First-principles data

According to PET-OMat-S (machine-learned potential), Ba$_2$S$_6$TiV (space group P$\bar{3}$m1, #164) has a formation energy from the elements of -1.51 eV atom⁻¹.
According to SevenNet-0 (machine-learned potential), BrGeI$_2$K (space group P4/mmm, #123) (remark: without LO-TO splitting) has a highest optical phonon frequency at Γ of 64 1/cm.
According to PBE, Li7NbO6 (space group R3) (-2% biaxial strain in the (0001) plane) has a theoretical band gap E$_g$ of 3.84 eV.
According to BLYP, Si7C3 (space group R3m) (-0.75% biaxial strain in the (0001) plane) has a V/N of 14.6 Å³/atom.